## RbKSr2Bi2 in P4mm
r2SCAN+rVV10 results
distance to the next valence band: 0.00 eV

## lanthanum titanium oxide (La2Ti3O9) in P2_1
r²SCAN results
distance to the next valence band: 0.00 eV

## C13H16I2N4O in P-1
r2SCAN+rVV10 results
distance to the next valence band: 0.02 eV

## rubidium sodium cerium selenide (Rb3NaCe2Se6) in C2/m
r2SCAN+rVV10 results
distance to the next valence band: 0.00 eV

## Rb4P2S6·6H2O in P2_1/c
r²SCAN results
distance to the next valence band: 0.00 eV

## arsenic pentafluoride (AsF5) in P6_3/mmc
r2SCAN+rVV10 results
distance to the next valence band: 0.00 eV

## Ba2La2MgO12Ti3 in R-3m
r²SCAN results
distance to the next valence band: 0.02 eV

## Cs2BaP2O6 in R-3m
r²SCAN results
distance to the next valence band: 0.55 eV

## Li3Sc3HfS8 in R-3m
r²SCAN results
distance to the next valence band: 0.00 eV

## C10H6Br6HgN2 in C2/m
r2SCAN+rVV10 results
distance to the next valence band: 0.04 eV

## CaCuLaS2Se in Cmcm
r²SCAN results
distance to the next valence band: 0.00 eV

## Br2I4Rb2Th in C2/m
r2SCAN+rVV10 results
distance to the next valence band: 0.12 eV

## francium platinum iodide (Fr2PtI6) in Fm-3m
r2SCAN+rVV10 results
distance to the next valence band: 0.00 eV

## barium ditelluride (BaTe2) in Pnma
r2SCAN+rVV10 results
distance to the next valence band: 0.33 eV

## Br2ClFr3 in P-3m1
r2SCAN+rVV10 results
distance to the next valence band: 0.00 eV

## Na2(OH)F in P21/m
r2SCAN+rVV10 results
distance to the next valence band: 0.03 eV

## strontium gallium rhodium oxide (Sr2GaRhO5) in Cmc2_1
r²SCAN results
distance to the next valence band: 0.00 eV

## BiGeF7 in P21
r²SCAN results
distance to the next valence band: 0.82 eV

## potassium lead indium bromide (KPbInBr6) in P-31c
r2SCAN+rVV10 results
distance to the next valence band: 0.00 eV

## ordered AgBr0.75Cl0.25 in Pmmn
r2SCAN+rVV10 results
distance to the next valence band: 0.00 eV

## C28H20N4O10 in P-1
r2SCAN+rVV10 results
distance to the next valence band: 0.04 eV

## SrZnUO5 in C2/c
r²SCAN results
distance to the next valence band: 0.26 eV

## LaSc3(BO3)4 in C2/c
r²SCAN results
distance to the next valence band: 0.00 eV

## BaCrThN4 in P21/m
r²SCAN results
distance to the next valence band: 0.00 eV

## C11H11N3O2S in P-1
r2SCAN+rVV10 results
distance to the next valence band: 0.24 eV

## sodium zinc selenide (Na2ZnSe2) in Ibam
r²SCAN results
distance to the next valence band: 0.00 eV

## SnBr4·5H2O in C2/c
r2SCAN+rVV10 results
distance to the next valence band: 0.00 eV

## GeK2Te4Th in P2/m
r2SCAN+rVV10 results
distance to the next valence band: 0.20 eV

## FK2RbTe in P4/mmm
r2SCAN+rVV10 results
distance to the next valence band: 0.00 eV

## strontium zirconium selenide (SrZrSe3) in Pnma
r2SCAN+rVV10 results
distance to the next valence band: 0.10 eV

## CsAg2YBr6 in R3
r2SCAN+rVV10 results
distance to the next valence band: 0.03 eV

## Cl6S4Zr in P-1
r2SCAN+rVV10 results
distance to the next valence band: 0.07 eV